{"formula": "orthorhombic W2O3S3", "sg": "Cmm2, orthorhombic", "xc": "PBE+D3(BJ)", "volume per atom [A^3/atom]": 22.4}
{"formula": "hexagonal KCoNiIn9", "sg": "P-6m2, hexagonal", "xc": "PBEsol", "length of lattice vector a [Å]": 8.650, "length of lattice vector c [Å]": 4.266, "D_calc [g/cm3]": 7.147, "average nearest-neighbor distance ⟨dNN⟩ [Å]": 2.770, "shortest center-to-vertex distance in the In coordination polyhedron [Å]": 2.494, "maximum first-shell In–neighbour separation r_max [Å]": 3.267}
{"formula": "HfTiVN3", "sg": "P-3m1", "case": "P-3m1 order with 0% unlike pairs", "xc": "PBE", "near-Fermi-level density of states (DOS, window half-width ≈ 0.4 eV) [states/eV per atom]": 0.502}
{"formula": "orthorhombic Hf2Zr3SiCN3", "sg": "Imm2, orthorhombic", "xc": "PBE", "remark": "doubtful: it includes the strain energy of another functional's geometry", "ΔEf [eV per atom]": -1.18}
{"formula": "B2 NiMn", "sg": "Pm-3m, cubic", "xc": "PBE", "remark": "doubtful: it includes the strain energy of another functional's geometry", "ΔEf [eV per atom]": 0.00}
{"formula": "cubic AgMoO3", "sg": "Pm-3m, cubic", "xc": "PBEsol", "D_calc [g/cm3]": 7.181, "average nearest-neighbor distance ⟨dNN⟩ [Å]": 2.099, "length of lattice vector a [Å]": 3.876, "average of the 6 shortest interatomic distances from the Mo site [Å]": 1.938}
{"formula": "monoclinic MoSi3C4", "sg": "Cm, monoclinic", "case": "-2% uniaxial strain along [001]", "xc": "PBE", "energy relative to the unstrained structure [meV atom⁻¹]": 4.579, "uniaxial stress (+ tensile, − compressive) [GPa]": -6.539}
{"formula": "CrBC", "sg": "R-3m", "xc": "rev-vdW-DF2", "volume per atom [A^3/atom]": 7.7}
{"formula": "hexagonal ordered Hg0.5Zn0.5Se", "sg": "P6_3mc, hexagonal", "xc": "PBEsol", "ΔEf [eV per atom]": -0.40}
{"formula": "rhombohedral graphite (carbon)", "sg": "R-3m, rhombohedral", "case": "-1% biaxial strain in the (0001) plane", "xc": "rev-vdW-DF2", "energy relative to the unstrained structure [meV atom⁻¹]": 7.547, "mean in-plane stress σ∥ (positive = tensile) [GPa]": -13.11}
{"formula": "cubic MoCoSi", "sg": "F-43m, cubic", "case": "on the lattice of HfCoSi", "xc": "MS2", "net magnetization [Bohr magnetons per atom]": 0.32}
{"formula": "tetragonal Ga2AlAs3", "sg": "P-4m2, tetragonal", "case": "+4.5% biaxial strain in the (110) plane", "xc": "PBEsol", "remark": "doubtful", "energy relative to the unstrained structure [meV atom⁻¹]": 28.92}
{"formula": "Bi6Te5Se", "sg": "P3m1", "case": "-1% uniaxial strain along [1-100]", "xc": "PBE+D3(BJ)", "remark": "doubtful: the gap is so narrow that the bands may be crossed or inverted", "theoretical Eg (direct) [eV]": 0.160}
{"formula": "rhombohedral BiRuO3", "sg": "R3m, rhombohedral", "xc": "r²SCAN", "net magnetization [Bohr magnetons per atom]": 0.20}
{"formula": "orthorhombic Fe3Co4PtPd4", "sg": "Pmm2, orthorhombic", "case": "-2.25% biaxial strain in the (010) plane", "xc": "r²SCAN", "near-Fermi-level density of states (DOS, window half-width ≈ 0.4 eV) [states/eV per atom]": 0.581, "spin polarization near the Fermi level [%]": -52.08, "largest atomic spin magnetic moment [μB]": 3.262}
{"formula": "monoclinic ordered Sb2SeS0.5Te1.5", "sg": "Cm, monoclinic", "case": "+3% biaxial strain in the (010) plane", "xc": "PBEsol", "volume per atom [A^3/atom]": 29.3}